Calculated properties

We ran HSE06 ΔSCF on r²SCAN geometries on Sc at the Al position paired with Li at the Al position (ScAl–LiAl) in wurtzite AlN (charge -2, atom: Sc with 5 N at 1.96 to 2.85 Å, part of the defect) (remark: such values missed their lab check, which had only other elements) and found that its ΔEB(Sc 2p) relative to Sc_Al (q = 0) is -1.29 eV. When Sc at the Ga position paired with F at the N position (ScGa–FN) in wurtzite GaN (P6_3mc) (charge 0, atom: Sc with 3 N at 2.04 to 2.09 Å and 1 F at 2.05 Å, part of the defect) is calculated with HSE06 ΔSCF on r²SCAN geometries (remark: such values missed their lab check, which had only other elements), the ΔEB(Sc 2p) relative to Sc_Ga (q = 0) is 0.08 eV.